DFT results

compound, space group, theory, result
MoSi6TaW, Cm, DFT (PBEsol), mean density of states in a window of roughly ±0.4 eV centred on EF 0.228 states/eV per atom
NbSe7TaTeW2, Cm, DFT-LDA, "mean density of states in a window of roughly ±0.4 eV centred on EF 0.464 states/eV per atom; E_mix (ref. Nb2W2Se7Te and Ta2W2Se7Te, both Cm) 1.461 meV atom⁻¹"